Calculated properties

formula, system, theory, remark, etch product desorption energy [eV]
α-AlF3(01-12) with one added AlF3 unit, "reaction Al(acnac)2* + F* → AlF(acnac)2(g) (acnac = 4-iminopent-2-en-2-olate) at the added Al atom (originally bonded to 5 F), 1.92 nm² cell", rev-vdW-DF2//r²SCAN+rVV10, not checked against measurements, 3.12